Simulation summary

r2SCAN+rVV10 with HSE06 band edges predicts that the BaSnO₃(110)/ZnAl₂S₄(110) interface has a valence offset (film less substrate) of -1.55 eV and a conduction offset (film less substrate) of -2.38 eV.